Simulation summary

| formula | symmetry | theory | hole mass (harmonic mean over directions) [m_e] |
|---|---|---|---|
| Ta2O5 (tantalum oxide) | Pmm2, No. 25 | r²SCAN | 1.812 |